Simulation summary

Within ωB97M-V//r2SCAN+rVV10, the reaction Ga* + 3 F* + 3 Al(CH3)3(g) → Ga vacancy + Ga(CH3)3(g) + 3 AlF(CH3)2(g) at a top Ga atom (originally bonded to 6 F) on GaF3 (01-12) facet at its site of sixfold coordination (in-plane supercell area: 2.01 nm2) (remark: r2SCAN+rVV10 missed its lab check on which materials etch) is found to have an energy of the overall reaction per atom removed of 0.85 eV.
Within HSE06 on r2SCAN geometries, a Zn atom (bonded to 5 O; 2.57 Å from the defect) at interstitial H (charge -1; as a hydroxyl; nearest metals Zn at 2.4 Å, Zn at 2.6 Å, In at 2.8 Å, Zn at 3.2 Å and In at 3.3 Å) in a-InGaZnO4 (low density, 5.53 g/cc) (remark: such values missed their lab check; a learned potential made the glass; metals trap two of the electrons, and in HSE06 such forms are almost never as stable as charge +1) is found to have a ⁶⁷Zn NMR quadrupolar coupling parameter C_Q of 16.9 MHz.
Within harmonic transition-state theory on rev-vdW-DF2, the reaction NH3* + O* → NH2* + OH* on Al-terminated Al3Ti(110) (remark: this method missed its lab check on barriers; the barrier may be too low, as DFT didn't follow the whole path) is found to have a log10 of the forward rate coefficient in s⁻¹ per surface site at 200 °C, for unit coverages of the reactants of 1.8, a log10 of the forward rate coefficient in s⁻¹ per surface site at 300 °C, for unit coverages of the reactants of 3.4, a log10 of the forward rate coefficient in s⁻¹ per surface site at 400 °C, for unit coverages of the reactants of 4.6 and a log10 of the reverse rate constant in s⁻¹ at 300 °C, per site at unit coverages of 7.3.
Within transition-state theory on ωB97M-V//r2SCAN+rVV10, HfCl4 adsorbed on a full inhibitor layer of (dimethylamino)trimethylsilane (bound by SiMe3(NMe2) + H* → SiC3H9* + C2H7N; 2.7 per nm²), less one molecule per cell, on OH-terminated a-WO3 (4.1 OH/nm²) as a model for tungsten native oxide (1.46 nm² periodic slab model) (remark: not checked against measurements; one patch of a glass that a learned potential made; with estimated vibrations) is found to have an E_a(molecular desorption, 250 °C) in the Arrhenius rate law of 1.21 eV, a log10 of the molecular desorption rate constant in s⁻¹ at 150 °C of 3.2, a log10 of the molecular desorption rate constant in s⁻¹ at 250 °C of 6.0 and a log10 of the molecular desorption rate constant in s⁻¹ at 350 °C of 7.8.
Nitrogen substituting for carbon paired with phosphorus substituting for carbon in 4H-silicon carbide (4H polytype, charge +1, spin 1/2, on the hexagonal site of C and the hexagonal site of C, about C1 symmetry, nucleus: Si with 3 C at 1.87 to 1.89 Å and 1 N at 1.90 Å, 2.74 Å from the atom with the most spin) was studied in PBEsol on HSE06 geometries (remark: sensitive to the k-mesh), where its net unpaired spin inside the atomic Voronoi polyhedron equals 0.075 electrons.
Within HISS, a near-interfacial Si DB (three back bonds to C) with added F in a stack of SiO2 on (11-20)-face 4H-SiC (interface 1, depth 0.8 Å on the 4H-SiC side) (remark: one site in one model; the site was built around H, so may be tight; a lower structure may be missing; not checked against measurements) is found to have a passivation reaction energy referenced to F2 molecules, with the Fermi level at midgap of 4H-SiC (negative = exothermic) of -5.77 eV and a passivation reaction energy (negative if exothermic) from HF, releasing 1/2 H2 (Fermi level at mid-gap of 4H-SiC) of -2.73 eV.
The reaction O-H* + Ru(chd)(CO)3 → O-Ru(CO)3(chd·H)* (Ru(chd)(CO)3 = tricarbonyl(1,3-cyclohexadiene)ruthenium) on amorphous HfO2 with 6.7 OH per nm² (1.19 nm² cell) was studied in ωB97M-V//r2SCAN+rVV10 (remark: not checked against measurements; includes a surface proton's move; one patch of a glass that a learned potential made), where its reaction energy from the separated reactants to the adsorbed products equals 0.62 eV.
[Zn(C2O4)(H2O)4](aq) (octahedral, singlet, ligand bound by 2 carboxyl O; ligand, in any protonation state: oxalate) was studied in ωB97M-V/SMD//B3LYP-D4 with no outer waters, where its Wiberg bond index between Zn and the carboxyl O of the ligand equals 0.13, its lowest Zn–H2O bond order (Wiberg) equals 0.10 and its greatest Zn–O_w Wiberg index among the water ligands equals 0.11.